Computed values

- BaFe2Si2 [I4/mmm], (100) surface, 8.1 Å film: HSE12 calculated band gap Eg 0.00 eV
- MgMnBr6 [P-1]: PBEsol (remark: doubtful: it relaxed to a cell whose proportions differ from the given one's by over 8%) atomic volume 25.1 Å^3/atom
- Mn2FeSn [F-43m], (110) surface, 6.3 Å film: HSE06 (remark: doubtful: it includes the strain energy of another functional's geometry) surface energy 0.68 J/m²
- ordered Sr1.5Ca0.5GeO4 [Amm2, orthorhombic]: rigid-ion Morse (force field) bulk modulus 136 GPa
- TaCuGe2 [P4/nmm, tetragonal], neutral copper-on-tantalum antisite (Cu_Ta), 32-atom cell: HSE06 electronic density of states near the Fermi level (within about 0.4 eV) 0.193 states/eV per atom
- AuSn4Sb2(100) surface [C2/m, monoclinic], 17.8 Å film: MVS (remark: doubtful) electronic density of states near the Fermi level (within about 0.2 eV) 0.409 states/eV per atom
- Mg5Pd [P31m, trigonal], neutral magnesium-site vacancy (V_Mg) (next to 10 Mg and 2 Pd), 72-atom cell, Mg-rich: r2SCAN formation energy E_f 0.90 eV
- Lu6In2S7O5 [P1, triclinic]: r2SCAN mean separation ⟨d⟩ between sulfur and its 4 closest neighbors 2.687 angstrom